Simulation summary

Task: estimate the PBEsol + Landauer transport result for interstitial C at the asymmetric 61.9° grain boundary (1 -5 5)/(-7 -1 1) (Σ17) in bcc Mo (site ranked 41 of 64 from the most stable by a learned potential, 0.71 solute atoms per nm²) (remark: the same calculation in r2SCAN missed its lab check on pure metals' clean boundaries; may depend on the cell's size).
Answer: added area-specific resistance vs. the undoped boundary 0.041 fΩ m², area-normalized resistance 0.940 fΩ m², mean electron reflectivity seen from the (1 $\bar{5}$ 5) grain 52.7 %, mean electron reflectivity seen from the ($\bar{7}$ $\bar{1}$ 1) grain 55.1 % and area-normalised Landauer conductance, G/A 0.5734 ×10¹⁵ S/m²